Ba2Zn3As2O2 (space group I4/mmm), (105) surface, ending in half a plane of O over Zn, from the bulk band edges / DFT-r2SCAN / electron affinity: 2.93 eV
(100)-oriented tetragonal TlS surface (space group No. 140), S termination above 2 Tl, from the bulk band edges / DFT-HSE06 / electron affinity: 4.70 eV
GdAlO3 (gadolinium aluminum oxide) (space group No. 74), (110) face, half a layer of GdO termination above O, from the bulk band edges / DFT-r2SCAN / electron affinity: 1.98 eV
(001)-oriented Sr4Ga(CN2)N3 surface (space group No. 14), 2 Sr termination above N, from the bulk band edges / DFT-HSE06 / electron affinity: -0.30 eV
Ag2MgSiS4 (space group I-4), (112) surface, ending in S over 2 S, from the bulk band edges / DFT-HSE06 / electron affinity: 4.09 eV
(001)-oriented LaBiOSe2 surface (space group No. 129), Se termination above Bi, from the bulk band edges / r2SCAN+rVV10 / electron affinity: 4.75 eV
Na6MnTe4 (space group P63mc), (11-20) surface, ending in Na (out of NaTe) over Te (out of NaTe) and Na, from the bulk band edges / DFT-HSE06 / electron affinity: 1.53 eV
Ca2(Se2O5)(SeO3) (space group No. 2), (001) face, O termination above SeO, from the bulk band edges / DFT-r2SCAN / electron affinity: 2.68 eV
(110)-oriented CsNbB2O6 surface (space group No. 31), half a layer of O termination above B, half a layer of O and O, from the bulk band edges / DFT-HSE06 / electron affinity: 2.02 eV
Rb2AgCl3 (rubidium silver chloride) (space group No. 62), (001) face, Ag termination above Cl, from the bulk band edges / DFT-HSE06 / electron affinity: 2.59 eV
ZnCoF6 (space group R-3), (01-12) surface, ending in F over 2 F, from the bulk band edges / r2SCAN+U / electron affinity: 8.03 eV
La5Ta2O12 (lanthanum tantalum oxide) (space group No. 12), (11-2) face, O termination above TaO4, from the bulk band edges / DFT-r2SCAN / electron affinity: 1.68 eV
Sr3ZnNb2O9 (strontium zinc niobium oxide) (space group No. 164), (01-11) face, Sr2O2 (out of Sr3O3) termination above ZnNb2O6, from the bulk band edges / DFT-r2SCAN / electron affinity: 0.96 eV
(10-10)-oriented Na2BaMg(PO4)2 surface (space group No. 147), half a layer of BaMg termination above O, from the bulk band edges / DFT-HSE06 / electron affinity: -1.23 eV
ZrCuSiAs-type LaZnAsO (space group P4/nmm), (102) surface, ending in ZnO over As, from the bulk band edges / DFT-HSE06 / electron affinity: 2.78 eV
InAlCl4 (indium aluminum chloride) (space group No. 62), (210) face, Cl termination above Cl and Cl, from the bulk band edges / DFT-HSE06 / electron affinity: 2.56 eV
(101)-oriented chalcopyrite ZnGeSb2 surface, half a layer of Sb termination above Zn, Sb and Ge, from the bulk band edges / DFT-HSE06 / electron affinity: 3.70 eV
Mg3CdTe4 (magnesium cadmium telluride) (space group No. 115), (100) face, MgCdTe2 termination above Mg2Te2, from the bulk band edges / DFT-HSE06 / electron affinity: 3.46 eV
(10-1)-oriented CoMn(PO4)2 surface (space group No. 11), 2 O termination above O, from the bulk band edges / r2SCAN+U / electron affinity: 6.99 eV
(110)-oriented Sr6Pt(CN2)2N3 surface (space group No. 18), 2 Sr termination above N, C, Sr, N, 2 N, N, Sr, C, N, 2 Sr, Sr, N, Sr, N and 2 N, from the bulk band edges / DFT-HSE06 / electron affinity: 2.10 eV
Zn3Sb4O6F6 (space group I-43m), (110) surface, ending in F (out of O2F2) over Zn2F2, from the bulk band edges / DFT-r2SCAN / electron affinity: 4.09 eV
SrMg2P2 (space group P-3m1), (10-12) surface, ending in P over Mg, from the bulk band edges / DFT-r2SCAN / electron affinity: 2.79 eV
BaYF5 (space group C2/c), (001) surface, ending in F over F and BaYF, from the bulk band edges / DFT-r2SCAN / electron affinity: 0.64 eV
Ba2Ru7O18 (barium ruthenium oxide) (space group No. 2), (010) face, O termination above RuO and O, from the bulk band edges / DFT-r2SCAN / electron affinity: 5.17 eV